Computed values

tetragonal TiPt9Pd2 in P4/mmm, tetragonal, neutral missing Pt atom (V(Pt)) (site 1 of 4), supercell of 24 atoms; r2SCAN; density of states within about 0.4 eV of the Fermi level: 1.038 states/eV per atom